Relaxed structures from a DFT study of the reaction F* + BF2* → BF3 (ligand's removal by a reducing agent's fragment; following BF3 → BF2* + F*; the grafted B is bonded to three Ta of the surface) on bare Ta(110)

They can include metastable forms and reference structures, such as a clean host or a free molecule. Learned potentials proposed many of the starting structures, and made any amorphous part.

A slab (BF3Ta64), relaxed in r2SCAN+rVV10 with the first 32 atoms held:
68
Lattice="11.4097 0 0 -3.8032 10.7572 0 0 0 22.5" pbc="T T F"
Ta 0.951 1.345 6
Ta 3.803 1.345 6
Ta 6.656 1.345 6
Ta 9.508 1.345 6
Ta 0 4.034 6
Ta 2.852 4.034 6
Ta 5.705 4.034 6
Ta 8.557 4.034 6
Ta -0.951 6.723 6
Ta 1.902 6.723 6
Ta 4.754 6.723 6
Ta 7.606 6.723 6
Ta -1.902 9.412 6
Ta 0.951 9.412 6
Ta 3.803 9.412 6
Ta 6.656 9.412 6
Ta 0 0 8.329
Ta 2.852 0 8.329
Ta 5.705 0 8.329
Ta 8.557 0 8.329
Ta -0.951 2.689 8.329
Ta 1.902 2.689 8.329
Ta 4.754 2.689 8.329
Ta 7.606 2.689 8.329
Ta -1.902 5.379 8.329
Ta 0.951 5.379 8.329
Ta 3.803 5.379 8.329
Ta 6.656 5.379 8.329
Ta -2.852 8.068 8.329
Ta 0 8.068 8.329
Ta 2.852 8.068 8.329
Ta 5.705 8.068 8.329
Ta 6.653 1.346 10.636
Ta 9.511 1.341 10.631
Ta 0.003 4.031 10.627
Ta 2.851 4.043 10.646
Ta 5.7 4.036 10.642
Ta 8.56 4.029 10.638
Ta 7.603 6.724 10.64
Ta 6.654 9.408 10.646
Ta 0.953 1.343 10.659
Ta 3.799 1.353 10.652
Ta -0.95 6.728 10.651
Ta 1.887 6.741 10.656
Ta 4.748 6.728 10.677
Ta -1.904 9.412 10.653
Ta 0.937 9.419 10.673
Ta 3.784 9.42 10.658
Ta 6.726 5.324 12.85
Ta 0.921 5.38 12.846
Ta 5.663 0.001 12.938
Ta 8.554 0.026 12.862
Ta 2.799 0.057 12.872
Ta -0.948 2.686 12.872
Ta 1.909 2.736 12.893
Ta 4.749 2.736 12.889
Ta 7.622 2.666 12.868
Ta -1.874 5.372 12.869
Ta 3.803 5.362 12.937
Ta 8.521 8.05 12.868
Ta 2.779 8.124 12.906
Ta 5.722 8.08 12.937
Ta 7.562 10.732 12.89
Ta -0.011 8.099 13.028
F 4.216 7.107 14.269
B 0.899 9.561 14.779
F 0.139 8.497 15.292
F 1.41 10.312 15.76

A slab (BF3Ta64), relaxed in r2SCAN+rVV10 with the first 32 atoms held:
68
Lattice="11.4097 0 0 -3.8032 10.7572 0 0 0 22.5" pbc="T T F"
Ta 0.951 1.345 6
Ta 3.803 1.345 6
Ta 6.656 1.345 6
Ta 9.508 1.345 6
Ta 0 4.034 6
Ta 2.852 4.034 6
Ta 5.705 4.034 6
Ta 8.557 4.034 6
Ta -0.951 6.723 6
Ta 1.902 6.723 6
Ta 4.754 6.723 6
Ta 7.606 6.723 6
Ta -1.902 9.412 6
Ta 0.951 9.412 6
Ta 3.803 9.412 6
Ta 6.656 9.412 6
Ta 0 0 8.329
Ta 2.852 0 8.329
Ta 5.705 0 8.329
Ta 8.557 0 8.329
Ta -0.951 2.689 8.329
Ta 1.902 2.689 8.329
Ta 4.754 2.689 8.329
Ta 7.606 2.689 8.329
Ta -1.902 5.379 8.329
Ta 0.951 5.379 8.329
Ta 3.803 5.379 8.329
Ta 6.656 5.379 8.329
Ta -2.852 8.068 8.329
Ta 0 8.068 8.329
Ta 2.852 8.068 8.329
Ta 5.705 8.068 8.329
Ta 3.803 1.346 10.646
Ta 0.948 1.351 10.637
Ta 0.004 4.038 10.638
Ta 2.865 4.028 10.65
Ta 8.569 4.026 10.638
Ta -0.942 6.721 10.643
Ta -1.909 9.416 10.647
Ta 0.951 9.41 10.632
Ta 6.647 9.413 10.646
Ta 6.667 1.339 10.658
Ta 9.502 1.342 10.654
Ta 5.719 4.021 10.654
Ta 1.911 6.726 10.679
Ta 4.77 6.709 10.65
Ta 7.616 6.719 10.651
Ta 3.8 9.407 10.664
Ta 5.769 8.014 12.849
Ta -0.053 8.118 12.843
Ta 0.01 0.005 12.862
Ta 2.821 0.018 12.886
Ta -0.948 2.713 12.86
Ta 1.913 2.677 12.869
Ta 4.757 2.684 12.889
Ta 7.637 2.671 12.895
Ta 3.887 5.327 12.894
Ta 6.692 5.333 12.896
Ta -1.877 5.378 12.888
Ta 0.952 5.368 12.934
Ta -2.839 8.071 12.892
Ta 1.932 10.706 12.912
Ta 2.873 8.056 12.97
Ta 4.722 10.748 13.002
F 2.442 6.325 14.284
B 3.212 10.343 14.908
F 4.562 10.383 15.296
F 2.412 10.289 15.964

A slab (BF3Ta64), relaxed in r2SCAN+rVV10 with the first 32 atoms held:
68
Lattice="11.4097 0 0 -3.8032 10.7572 0 0 0 22.5" pbc="T T F"
Ta 0.951 1.345 6
Ta 3.803 1.345 6
Ta 6.656 1.345 6
Ta 9.508 1.345 6
Ta 0 4.034 6
Ta 2.852 4.034 6
Ta 5.705 4.034 6
Ta 8.557 4.034 6
Ta -0.951 6.723 6
Ta 1.902 6.723 6
Ta 4.754 6.723 6
Ta 7.606 6.723 6
Ta -1.902 9.412 6
Ta 0.951 9.412 6
Ta 3.803 9.412 6
Ta 6.656 9.412 6
Ta 0 0 8.329
Ta 2.852 0 8.329
Ta 5.705 0 8.329
Ta 8.557 0 8.329
Ta -0.951 2.689 8.329
Ta 1.902 2.689 8.329
Ta 4.754 2.689 8.329
Ta 7.606 2.689 8.329
Ta -1.902 5.379 8.329
Ta 0.951 5.379 8.329
Ta 3.803 5.379 8.329
Ta 6.656 5.379 8.329
Ta -2.852 8.068 8.329
Ta 0 8.068 8.329
Ta 2.852 8.068 8.329
Ta 5.705 8.068 8.329
Ta 6.662 1.34 10.633
Ta 9.505 1.347 10.647
Ta 0.948 1.354 10.641
Ta 0.004 4.04 10.637
Ta 5.72 4.024 10.644
Ta 8.564 4.031 10.641
Ta -0.948 6.732 10.649
Ta 7.612 6.713 10.643
Ta -1.91 9.419 10.645
Ta 6.65 9.413 10.645
Ta 3.807 1.339 10.654
Ta 2.868 4.034 10.652
Ta 1.904 6.724 10.68
Ta 4.766 6.711 10.652
Ta 0.946 9.399 10.672
Ta 3.805 9.41 10.651
Ta 2.82 0.026 12.878
Ta 11.37 0.02 12.875
Ta -0.942 2.715 12.88
Ta 1.904 2.707 12.868
Ta 4.792 2.686 12.892
Ta 7.635 2.66 12.868
Ta 3.899 5.306 12.899
Ta 6.692 5.332 12.896
Ta -1.877 5.403 12.87
Ta 0.961 5.353 12.923
Ta 5.74 8.045 12.876
Ta 2.916 8.081 12.939
Ta 8.533 8.076 12.868
Ta 1.895 10.707 12.919
Ta 4.762 10.736 12.89
Ta -0.109 8.138 12.983
F 2.428 6.35 14.243
B 1.186 9.4 14.762
F 0.592 8.166 15.141
F 1.434 10.142 15.839

A slab (BF3Ta64), relaxed in r2SCAN+rVV10 with the first 32 atoms held:
68
Lattice="11.4097 0 0 -3.8032 10.7572 0 0 0 22.5" pbc="T T F"
Ta 0.951 1.345 6
Ta 3.803 1.345 6
Ta 6.656 1.345 6
Ta 9.508 1.345 6
Ta 0 4.034 6
Ta 2.852 4.034 6
Ta 5.705 4.034 6
Ta 8.557 4.034 6
Ta -0.951 6.723 6
Ta 1.902 6.723 6
Ta 4.754 6.723 6
Ta 7.606 6.723 6
Ta -1.902 9.412 6
Ta 0.951 9.412 6
Ta 3.803 9.412 6
Ta 6.656 9.412 6
Ta 0 0 8.329
Ta 2.852 0 8.329
Ta 5.705 0 8.329
Ta 8.557 0 8.329
Ta -0.951 2.689 8.329
Ta 1.902 2.689 8.329
Ta 4.754 2.689 8.329
Ta 7.606 2.689 8.329
Ta -1.902 5.379 8.329
Ta 0.951 5.379 8.329
Ta 3.803 5.379 8.329
Ta 6.656 5.379 8.329
Ta -2.852 8.068 8.329
Ta 0 8.068 8.329
Ta 2.852 8.068 8.329
Ta 5.705 8.068 8.329
Ta 6.652 1.338 10.638
Ta 9.502 1.347 10.641
Ta 0.936 1.355 10.642
Ta -0.006 4.038 10.633
Ta 5.709 4.024 10.642
Ta 8.562 4.033 10.647
Ta 4.764 6.716 10.644
Ta 7.613 6.723 10.644
Ta 6.651 9.423 10.644
Ta 3.788 1.344 10.652
Ta 2.849 4.04 10.654
Ta -0.952 6.726 10.651
Ta 1.908 6.737 10.672
Ta -1.913 9.424 10.652
Ta 0.949 9.411 10.68
Ta 3.801 9.405 10.65
Ta 5.694 0.024 12.922
Ta 11.374 0.049 12.893
Ta 2.758 0.072 12.901
Ta 1.863 2.692 12.889
Ta 4.753 2.67 12.87
Ta 7.6 2.666 12.878
Ta 10.431 2.717 12.871
Ta 0.958 5.429 12.92
Ta 3.836 5.351 12.876
Ta 6.695 5.357 12.877
Ta 9.499 5.399 12.89
Ta -0.063 8.054 12.939
Ta 5.73 8.06 12.865
Ta 8.524 8.092 12.879
Ta 4.729 10.732 12.872
Ta 2.964 7.999 12.986
F 0.426 9.785 14.244
B 1.661 6.738 14.761
F 2.265 7.966 15.142
F 1.41 5.992 15.836
